Simulation summary

Task: estimate the r²SCAN and r²SCAN+rVV10 result for ZnGa₂Te₂Se₂ in C2.
Answer: high-frequency dielectric constant 8.01, phonon contribution to the static permittivity 2.89, optical index n 2.83, Δn 0.073, sub-gap reflectivity R 0.228 and electronic dipole polarizability 31.6 Å³ per formula unit

Q: What does r²SCAN+rVV10 give for Cs₂Cr₂USe₆ in C2/m (at a temperature of 600 K)?
A: The median phonon MFP for thermal transport is 9.0 nm, the median group velocity of heat-carrying phonons is 1.7 km s⁻¹ and the median heat-carrier lifetime is 4.7 ps.

Task: estimate the r²SCAN+U and PBEsol+U result for V₅S₈ (pentavanadium octasulfide) in C2/m.
Answer: high-frequency dielectric constant 18.2, phonon contribution to the static permittivity 3.67, optical index n 4.27, Δn 1.025, sub-gap reflectivity R 0.385 and electronic dipole polarizability 47.2 Å³ per formula unit

Q: What does r²SCAN+U give for Zn₂Ni₁₁O₁₃ in Immm?
A: The shortest Ni–O distance is 2.09 Å and the shortest Zn–O distance is 2.10 Å.

Task: estimate the r²SCAN + spin-orbit coupling result for electron carriers in Sc₂(SeO₃)₂(SeO₄) in P2₁/c (remark: The electrons are so heavy that they may hop rather than move in bands, which the calculation assumes).
Answer: Seebeck coefficient S at T = 300 K and doping concentration 1e+18 cm⁻³ -688 μV K⁻¹, Seebeck coefficient S at T = 300 K and doping concentration 1e+19 cm⁻³ -490 μV K⁻¹, Seebeck coefficient S at T = 300 K and doping concentration 1e+20 cm⁻³ -294 μV K⁻¹ and Seebeck coefficient S at T = 300 K and doping concentration 1e+21 cm⁻³ -112 μV K⁻¹

Task: estimate the r2SCAN result for BaCuInF₇ in C2/c.
Answer: rms atomic displacement of barium per Cartesian direction at 298 K 0.106 Å, rms atomic displacement of copper per Cartesian direction at 298 K 0.100 Å, rms atomic displacement of indium per Cartesian direction at 298 K 0.093 Å and rms atomic displacement of fluorine per Cartesian direction at 298 K 0.130 Å

Q: What does r2SCAN give for Y5Ge3 in P63/mcm?
A: The vib. free energy (50 K) is 25 meV per atom, the vib. free energy (100 K) is 20 meV per atom, the vib. free energy (200 K) is -2 meV per atom, the vib. free energy (298 K) is -36 meV per atom, the vib. free energy (600 K) is -183 meV per atom and the vib. free energy (1000 K) is -437 meV per atom.

Q: What does r2SCAN give for Zr6C3N2 in C2/m?
A: The percent expansion of the a axis for 1% volume expansion is 0.33, the percentage b-axis strain at 1% volumetric strain is 0.33 and the per cent change in c-axis length for a unit-cell volume change of 1 per cent is 0.34.